Compound & Symmetry & System & Theory & Remark & Result \\
\hline
monolayer PtSSe on monolayer SnS$_{2}$, S-Pt-Se from the bottom, in AbC BcA stacking & - & site letters run upward, cations lowercase and anions uppercase, layers constrained to equal in-plane lattice constants & HSE06-D3(BJ) on r²SCAN+rVV10 geometries & not checked against measurements; sensitive to the layer spacing, which this method didn't relax & ΔE$_{stack}$ vs. AbC AbC 13.58 meV per unit cell \\
fluorinated anatase TiO$_{2}$(001) with 4.7 terminal F/nm², after 2:1 F-for-O substitution at 0.8 O/nm² & - & removal of one surface atom as TiF4(g), periodic surface cell, 1.28 nm² in area & RPBE//r²SCAN+rVV10 & not checked against measurements; a rebuilt layer, which a real surface needn't reach; an upper bound & lowest-energy removal cost among the sites examined, any ligands taken off the surface 2.74 eV \\
bare RuO2(110) & - & etch step SF6(g) → 2 F (each on 1 Ru) + SF4 (near the surface, with no covalent bond to it) (SF6 breaking its S-F bond), 1.18 nm² cell & r²SCAN+rVV10 & r2SCAN+rVV10's magnetism here may be an artefact & zero-point correction to the activation barrier from the adsorbed state -0.09 eV; difference in zero-point vibrational energy between the transition state and the separated reactants -0.08 eV; zero-point energy correction to the pre-reaction adsorption energy 0.02 eV; ZPE correction to the reaction energy (separated reactants → product) -0.11 eV \\
substitutional Sn on an Ga site with added H near the amorphous HfO$_{2}$/amorphous InGaZnO$_{4}$ interface & - & 1.2 Å deep in a-InGaZnO$_{4}$, measured from interface 1 & HSE06 & one site in one model; includes a wider rearrangement of the stack; an unsure charge correction; not checked against measurements & binding energy (positive if bound) relative to interstitial H 5.8 Å into the amorphous InGaZnO$_{4}$, Fermi level at the VBM of amorphous InGaZnO$_{4}$ -0.17 eV; E$_{b}$(H) referenced to H interstitial 5.8 Å inside a-InGaZnO$_{4}$, bound > 0, E$_{F}$ = midgap of a-InGaZnO$_{4}$ -0.17 eV; E$_{B}$, positive when bound, relative to interstitial H 5.8 Å deep in amorphous InGaZnO$_{4}$, E$_{F}$ = E$_{CBM}$ of amorphous InGaZnO$_{4}$ -0.17 eV \\
polar orthorhombic (Pca21) HfO2 with Al on 6.25% of the cation sites and Ta on 6.25% of the cation sites & - & (001) film at -2% biaxial strain, one quasi-random Hf28Al2Ta2O64 cell, uniform polarization reversal through the tetragonal structure & PBEsol & the same calculation in r2SCAN+rVV10 missed its lab check; real films switch at far lower fields & forward-switching intrinsic E$_{c}$, from the steepest gradient of the energy–polarization path 20.8 MV/cm; intrinsic coercive field from max. dE/dP along the path, backward switching 21.6 MV/cm \\
otherwise H-covered diamond(110) & - & reaction C2H2(g) → C2H2* (addition to dangling bonds; one C atom bonds to the bare site) at a bare C atom, hydrogen attached to an adjacent carbon atom, in-plane cell area 1.07 nm² & transition-state theory on HSE06-D3(BJ)//r²SCAN+rVV10 with a ωB97M-V cluster correction & r2SCAN+rVV10 missed its lab check on barriers & log_10 r for barrier crossing from the gas phase (r in s⁻¹ per unoccupied site, p = 1 Torr, T = 700 °C) 0.2; log_10 r for barrier crossing from the gas phase (r in s⁻¹ per unoccupied site, p = 1 Torr, T = 900 °C) 0.7; log_10 r for barrier crossing from the gas phase (r in s⁻¹ per unoccupied site, p = 1 Torr, T = 1100 °C) 1.1 \\
aqueous reaction NH2OH + H16OSi10 (SMILES O[Si]12[SiH2][SiH]3[SiH2][SiH]([SiH2][SiH]([SiH2]3)[SiH2]1)[SiH2]2) → H19NO2Si10 (SMILES NO[Si]1(O)[SiH2][SiH]2[SiH2][SiH]([SiH3])[SiH2][SiH]([SiH2]2)[SiH2]1) & - & un-ionized molecules at 1 M in pure water, without explicit solvation & PBE0-D3(BJ)/SMD//B3LYP-D4 & checked against only a few measurements & reaction free energy at 25 °C -26.0 kJ/mol \\
amorphous SiO2 with 4.1 OH per nm² & - & band of the Si-O stretch of O bonded to Hf and Si (the higher in wavenumber of 2 such; one mode per cell) at the reacting site after the step (O)2Hf(NEtMe)2* + H2O → (O)2Hf(NEtMe)(OH)* + HNEtMe (earlier: Hf(NEtMe)4 binds at O-H and loses NEtMe as HNEtMe, then the grafted group loses NEtMe as HNEtMe to another O-H), 1.5 nm² cell & PBEsol & not checked against measurements; one small patch, and a learned potential made the glass; the product may have lower forms & per-cell infrared absorption intensity for light polarized normal to the surface 100 km/mol \\
N-terminated ε-TaN(10$\bar{1}$1) surface with one N atom 4.8 Å below it replaced by Br & - & - & rev-vdW-DF2 & - & height h of Br above the top atoms of the bare surface -4.78 angstrom; off-site displacement of Br 0.18 angstrom; shortest Br–Ta distance 2.31 angstrom; shortest Br–N distance 2.78 angstrom; Bader charge on Br -0.78 e; maximum atomic displacement d$_{max}$ in the host 0.41 angstrom \\
diamond cubic Si & Fd-3m & S on Si's site next to interstitial O, in its lowest form at each charge & DD-r²SCAN & - & relaxation volume (charge state +2, electron reservoir at the VBM) 10.9 Å³; defect relaxation volume in charge state +2 at E$_{F}$ = E$_{CBM}$ 5.4 Å³; min. slope of formation energy vs. (001) biaxial tensile strain across orientational variants of the defect, q = +2, E$_{F}$ = VBM -87 meV/%; biaxial strain coefficient of the defect formation energy ((001) plane, tensile positive), highest value over all orientations, charge state +2, Fermi energy at the valence-band edge -82 meV/%; strain sensitivity of the defect formation energy under [110] uniaxial tensile stress, signed minimum over orientations (q = +2, Fermi level at VBM) -93 meV/%; max. dE_f/dε over orientations (uniaxial stress ∥ [110], tensile ε > 0, q = +2, E$_{F}$ = E$_{VBM}$) 12 meV/% \\
H$_{2}$SO$_{4}$ attack on a Sn(OH)$_{3}$-OSn(OH)$_{3}$ cluster representing SnO$_{2}$ with Sn–O bond rupture in aqueous medium & - & explicit solvation by 3 extra waters, 1 molar etchant in preassociated form, bond from metal to entering group formed first & PBE0-D3(BJ)/SMD//B3LYP-D4 & this method missed its lab check; includes the metal's uptake of water; the metal may hold too few waters; forms with a further bridge, which can be much lower, were left out & G$_{rel}$ of the 1st TS (forming Sn–O bond, 25 °C, zero at separated reactants) -76.3 kJ/mol; Gibbs free energy of the product complex relative to the separated reactants at 25 °C -90.7 kJ/mol \\
amorphous In-Ga-Zn oxide (In:Ga:Zn = 1:3:6) & - & O atom (neighbours Zn at 1.93 Å (which has 4 O), Zn at 1.95 Å (4 O), Zn at 1.98 Å (3 O), Zn at 2.17 Å (5 O); 3.12 Å from the defect) at interstitial H (charge -1; as H on metal; nearest metals Zn at 1.6 Å, In at 2.2 Å, Zn at 2.6 Å, Ga at 2.7 Å and Ga at 3.1 Å) & HSE06 ΔSCF on r²SCAN geometries & not checked against measurements; a learned potential made the glass; usually not the lowest form at this charge; includes a lasting rearrangement of the glass; without the cell's charged background, about 0.2 eV higher per unit of positive charge & O 1s chemical shift in binding energy, referenced to the average of all O sites in the defect-free film -0.17 eV \\
adsorbed NH$_{2}$NH on chd-precovered (1.3 nm⁻²) Ru(0001) & - & 1.59 nm² cell, chd: 1,3-cyclohexadiene & optB88-vdW//rev-vdW-DF2 & the same calculation in rev-vdW-DF2 missed its lab check on clean surfaces; the search may have missed a lower arrangement of the layer; the clean surface's cell may differ in width & adsorption energy penalty vs. the clean surface (positive = weaker binding) 0.24 eV \\
(101) surface of rutile (P42/mnm) GeO2 & - & in H2O at Δμ = -1.0 eV (reference: free H2O molecule at 0 K), lowest-γ termination found & r²SCAN+rVV10 & not checked against measurements & H2O coverage 10.8 H2O per nm² \\
the reaction TiCpCl3* → TiCl3* + (Cp)* on Al-terminated γ-TiAl(110) precovered with 19.0 Ti per nm² & - & 1.37 nm² cell & harmonic transition-state theory on rev-vdW-DF2 & this method missed its lab check on clean surfaces' barriers; the barrier may be far too high, as the path may not begin at the reactant's lowest pose; the surface itself rearranges; the layer rearranges into a lower form than its reference; the path may rise further; only an estimate, as no saddle converged; may be too fast, as any rise to the separated fragments isn't counted & log10 of the reactive uptake coefficient per gas-surface collision at T = 300 °C 0.0 \\
nickel monoaluminide (NiAl) & Pm$\bar{3}$m & $\mathrm{I_{i}}$ defect, non-ground-state site, I on an Al site plus one Al antisite on the Ni sublattice, CN 8 Ni / 7 Al, host Ni displaced, d = 0.19 Å to nearest ideal Al site & RPBE on rescaled r²SCAN geometries & not checked against measurements; the lowest interstitial has a host atom off its site, which may take a high barrier to reach; the small cell strains the interstitial, raising its energy & energy above the r2SCAN most stable configuration, I neighboured by 9 Ni and 6 Al with one Al atom shifted from its own site to an Ni site and host Ni displaced, ZPE not included 0.12 eV \\
the reaction SiHCl3* → SiCl3* + H* on Si-terminated tetragonal MoSi2(112) precovered with 1.8 C6H6 per nm² & - & 1.65 nm² cell & harmonic transition-state theory on optB88-vdW//rev-vdW-DF2 & the same calculation in rev-vdW-DF2 missed its lab check on clean surfaces' barriers; any barrier to entering the layer is left out; only an estimate, as no saddle converged; may be too fast, as any rise to the separated fragments isn't counted & log10 of the reactive sticking probability at 300 °C, assuming no blocking by the layer -1.9 \\
SiH(GeH$_{3}$)$_{2}$-H cluster modelling SiGe, with its Si-H bond oxidized by H$_{2}$O$_{2}$ + NH$_{3}$ in aqueous solution & - & microsolvated by 3 additional waters, 1 M etchant with its components preassociated, oxidation via a stepwise route & ωB97M-V/SMD//B3LYP-D4 & this method missed its lab check & maximum Gibbs energy rise from the reactants or any minimum to a later transition state at 25 °C 118.0 kJ/mol; log10(k$_{Eyring}$/s⁻¹) per bond at 25 °C with 1 mol/L pre-associated etchant -7.9 \\
orthorhombic antipolar Hf$_{0.5}$Zr$_{0.5}$O$_{2}$ (space group No. 61, Pbca) containing aluminum on 6.25% and tantalum on 6.25% of its cation sites & - & polar-phase (001) in-plane lattice, ε$_{∥}$ = -2%, this phase in its lowest-energy epitaxial orientation, single quasirandom Hf$_{14}$Zr$_{14}$Al$_{2}$Ta$_{2}$O$_{64}$ supercell & r²SCAN+rVV10 & not checked against measurements & relative energy (polar Pca2_1 film = 0) -12.9 meV per formula unit \\
a free-standing (101) film of 6 cation layers cut from anatase (I41/amd) TiO2 & - & 2×1 cell, bare, doped with 1 Ge for Ti per 39 Å² cell, dopants in the middle layers & one-shot HSE06 on r²SCAN+rVV10 orbitals and geometries & not checked against measurements; one-shot gaps come out too wide in this compound; the k-mesh can miss a band edge & E$_{vac}$ − E$_{CBM}$ averaged over both faces 4.17 eV; calculated electronic band gap (counting any surface states) 4.21 eV \\
amorphous InGaZnO_x (In/Ga/Zn molar ratio 3/1/1) & - & In atom (neighbours O at 2.12, 2.14, 2.18, 2.20, 2.28 and 2.32 Å; nearest metal Zn at 3.31 Å), defect-free quenched configuration #5 & r²SCAN ΔSCF & not checked against measurements; a learned potential made the glass & In 3d chemical shift in binding energy, referenced to the average of all In sites in the defect-free film -0.18 eV \\
hydroxylated α-Al$_{2}$O$_{3}$(0001) surface with 15.3 bridging OH groups per nm² & - & band of the bend of OH bonded to two Al (mixed with the rock of CH3 bonded to Si; the 3rd highest in wavenumber of 3 such; 5 modes per cell) at the reacting site before the step O-SiMe3* + Al2Me6 → O-Al2Me5* + SiMe4 (earlier: SiMe3(NMe2) binds at O-H and loses NMe2 as HNMe2), computational cell 1.4 nm² in area & PBEsol & not checked against measurements & per-cell infrared absorption intensity for light polarized normal to the surface 38 km/mol \\
sublimation 1/2 Al2(C4H11OSi)2(CH2SiMe3)4(s) → AlC12H33OSi3(g) (C4H11OSi has SMILES C[Si](C)(C)C[O-], CH2SiMe3 has SMILES C[Si](C)(C)[CH2-]) & - & molecular crystal, space group P$\bar{1}$, Z = 2 in the primitive cell, hypothetical structure based on the Ga analogue & r²SCAN+rVV10//rev-vdW-DF2 & the same calculation in rev-vdW-DF2 missed its lab check on differences between like compounds & energy of sublimation in the static-lattice approximation 211.1 kJ/mol; heat of sublimation at 298 K 205.6 kJ/mol \\
ferroelectric lithium niobate & - & $\mathrm{Re_{Li}}$ defect & r²SCAN with HSE06 band edges & spin-orbit coupling matters here, and is left out; less sure for a partly filled d or f shell; the host's gap is unsure & (+3/+2) defect level above the top of the valence band 3.49 eV; (+3/+2) defect level below the bottom of the conduction band 1.54 eV; (+2/0) defect level above the top of the valence band 3.71 eV; (+2/0) defect level below the bottom of the conduction band 1.32 eV \\